DFT results

Within HSE06, an O vacancy in the interfacial region between Al2O3 and the As-terminated In0.5Ga0.5As(001) substrate (1.8 Å from the upper As-terminated (001) face of In0.5Ga0.5As, interface 1, into amorphous Al2O3, 4 Al bonded) (remark: one site in one model; one charge is only metastable; the carrier is trapped on other atoms nearby; this method missed its lab check) is found to have a +1/0 trap level above the In0.5Ga0.5As valence band edge of -0.30 eV, a distance below the In0.5Ga0.5As CBM of the Fermi level at which charge states +1 and 0 have equal formation energy of 0.82 eV, a +1/0 CTL referenced to the VBM of amorphous Al2O3 of 3.70 eV and a (+1/0) charge transition level below the CBM of amorphous Al2O3 of 1.74 eV.

Within TASK, an In vacancy near the interface of pseudomorphic In0.5Ga0.5As on InP(001) (8.1 Å into the In0.5Ga0.5As from interface 1, at a site bonded to 4 As) (remark: one site in one model; a metastable level in HSE06; the defect moves or rebonds away from this site; not converged with the cell's size; the same calculation in HSE06 missed its lab check) is found to have a +1/0 trap level above the In0.5Ga0.5As valence band edge of 0.72 eV.